Calculated properties

- CH3C(CH)CH3(a) → CH3C(C)CH3(a) + H(a) on the Mo(110) facet: RPBE//rev-vdW-DF2 transition-state energy relative to the adsorbed reactant 0.37 eV
- CH2CHCHCH2O(a) → CH2CHCHCH2(a) + O(a) on the Ru(10-11) facet: r2SCAN+rVV10//rev-vdW-DF2 (remark: the same calculation in rev-vdW-DF2 missed its lab check) transition-state energy relative to the adsorbed reactant 0.82 eV
- the reaction Rh(CH2CHCH2)(CO)* → Rh(CO)* + CH2CHCH2* on Rh(111): rev-vdW-DF2 (remark: this method missed its lab check; DFT didn't follow the whole path) transition-state energy relative to the adsorbed reactant 0.22 eV